Formula  Space group  Method  Refractive index at long wavelengths  Electronic permittivity  Refractive index at 589 nm  Birefringence at long wavelengths  Birefringence at 589 nm  Abbe number
C<sub>8</sub>H<sub>15</sub>B<sub>9</sub>O<sub>2</sub>Ru  #4  r²SCAN+rVV10 shifted to the HSE06 gap  1.90  3.60  1.94  0.131  0.140  28